DFT results

* monoclinic GeO8Pb7 in Cm, no. 8: DFT-r2SCAN (remark: doubtful: it includes the strain energy of another functional's geometry) heat of formation -1.2 eV atom⁻¹
* Nb2TiCrN4 in P2/m: DFT-PBE heat of formation -1.0 eV atom⁻¹
* orthorhombic OSn in Cmce, no. 64: rev-vdW-DF2 heat of formation -1.3 eV atom⁻¹ [observed: OSn (P4/nmm): formation enthalpy = -68.4 kcal/mol (single crystal, 298 K)]
* W3HfSe6Te2 in Pmm2: MACE-MPA-0 (machine-learned potential) (remark: doubtful: it includes the strain energy of another functional's geometry) heat of formation -0.6 eV atom⁻¹
* orthorhombic AlB2Fe2 in Cmmm, no. 65: DFT-PBE heat of formation -0.4 eV atom⁻¹
* tetragonal CeP2Rh2 in P4/nmm, no. 129: MACE-MPA-0 (machine-learned potential) heat of formation -1.1 eV atom⁻¹
* hexagonal ClK10N3 in P-6m2, no. 187: DFT-PBEsol heat of formation 0.2 eV atom⁻¹
* Sn4S5Se3 in Cm, Cm order with 46% unlike pairs: PBE+D3(BJ) heat of formation -0.5 eV atom⁻¹
* tetragonal GeNiPdSi in P4mm, no. 99: PET-OMat-S (machine-learned potential) heat of formation -0.3 eV atom⁻¹
* rhombohedral GeO6SnZn2 in R3, no. 146: DFT-r2SCAN (remark: doubtful: it includes the strain energy of another functional's geometry) heat of formation -1.7 eV atom⁻¹
* TaNbC2 in P-6: DFT-PBE heat of formation -0.1 eV atom⁻¹
* monoclinic Al5Cu4Ni in C2/m, no. 12: DFT-PBE heat of formation -0.3 eV atom⁻¹
* monoclinic B4CoFe2Ni in Pm, no. 6: PET-OMat-S (machine-learned potential) heat of formation -0.3 eV atom⁻¹
* K5AgS3 in P-62m: DFT (LDA) (remark: doubtful: it includes the strain energy of another functional's geometry) heat of formation -1.0 eV atom⁻¹
* monoclinic NbPtSe4 in P2/m, no. 10: MACE-MPA-0 (machine-learned potential) (remark: doubtful: it includes the strain energy of another functional's geometry) heat of formation -0.5 eV atom⁻¹
* Mg4TeSeS2 in Cm: DFT-r2SCAN heat of formation -1.4 eV atom⁻¹
* MgSb2 in P21/m: LAK (remark: doubtful: it includes the strain energy of another functional's geometry) heat of formation 0.1 eV atom⁻¹
* tetrarooseveltite (AsBiO4): SevenNet-l3i5 (machine-learned potential) heat of formation -1.3 eV atom⁻¹ [observed: AsBiO4 (phase not stated): formation enthalpy = -795.21 kJ/mol (298.15 K)]
* monoclinic Si4WZr3 in Pm, no. 6: DFT-r2SCAN (remark: doubtful: it includes the strain energy of another functional's geometry) heat of formation -0.7 eV atom⁻¹
* cubic Rb4S4Sn in P-43m, no. 215: PET-MAD-S 1.6 (machine-learned potential) heat of formation -1.2 eV atom⁻¹
* cubic Cu3SbTe4 in Pm-3m, no. 221: PET-OMat-S (machine-learned potential) heat of formation 0.2 eV atom⁻¹
* monoclinic Al2Ga3InN6 in Cm, no. 8: WC (remark: doubtful: it includes the strain energy of another functional's geometry) heat of formation -0.9 eV atom⁻¹
* monoclinic ordered GaAs0.75Sb0.25 in Cm, no. 8: SevenNet-l3i5+D3(BJ) (machine-learned potential) heat of formation -0.2 eV atom⁻¹
* tetragonal Ba2La2MnO6 in I4/mmm, no. 139: vdW-DF-C09 (remark: doubtful: it includes the strain energy of another functional's geometry) heat of formation -3.0 eV atom⁻¹